MoLuO4 (#15) by r2SCAN+U -> density-of-states mass of conduction electrons 1.3 m_e, Nc at room temperature 3.8e+19 per cm³, ΔE to next CB (same spin) 0.59 eV, effective mass of holes 7.8 m_e, valence band DOS mass 11 m_e, 300 K effective density of valence-band states NV 9e+20 per cm³
double perovskite Sr2NiTeO6 (C2/m) by r2SCAN+U -> magnetization M 0.0 μB per atom
CsLa2CuSeS3 (Cmcm) by r2SCAN+rVV10 -> average partial charge on cesium by Bader partitioning 0.78 e, average partial charge on lanthanum by Bader partitioning 1.88 e, average partial charge on copper by Bader partitioning 0.41 e, average partial charge on selenium by Bader partitioning -1.09 e, average partial charge on sulfur by Bader partitioning -1.29 e
PtLu2Si (#38) by r²SCAN -> E_form -1.1 eV/atom
ThEu2H8 (#71), Mössbauer signal from 151Eu nuclei by r²SCAN -> europium isomer shift referenced to EuF3 -9.5 mm/s, e²qQ for Eu 5.62 mm/s, EFG Vzz (Eu) 4.48 ×10²¹ V/m², EFG asymmetry parameter η at the Eu site 0.19
Ca6Bi2ON (Fm-3m) by r²SCAN -> N 2p orbital occupancy per atom 4.9, occupied N 2p band center relative to the Fermi level -3.56 eV
BiSn4Co (#15) by r²SCAN -> average partial charge on cobalt by Bader partitioning -0.49 e, average partial charge on tin by Bader partitioning 0.12 e, average partial charge on bismuth by Bader partitioning 0.00 e
Pu3YTe4 (#65) by r2SCAN+rVV10 -> electronic DOS at the Fermi energy 0.84 per eV per atom
RhCoSr3O6 (#15) by r2SCAN+U -> calculated band-gap energy 0.4 eV
ordered Zr0.5Ti1.5Ru (#123) by r²SCAN (remark: metallic, and in good metals electrons carry most of the heat) -> bulk/shear modulus ratio 1.91, compressional wave velocity 6.02 km/s, shear-wave speed cs 3.34 km/s, average elastic wave velocity vm 3.72 km/s, θ_Debye 438 K, theoretical minimum κL 1.1 W/mK
Mo3Mg4O12 (#62) by r2SCAN+U -> elastic constant C11 196 GPa, elastic constant C12 62.8 GPa, elastic constant C13 48.0 GPa, elastic constant C22 205 GPa, elastic constant C23 66.9 GPa, elastic constant C33 149 GPa
In5PtSc (#123) by r²SCAN -> modulus of rigidity (G) 23.5 GPa, Young's modulus of elasticity 64.0 GPa, Poisson's ratio 0.36, volumetric mass density 8.64 g/cc, incompressibility K 79.0 GPa, universal anisotropy 0.80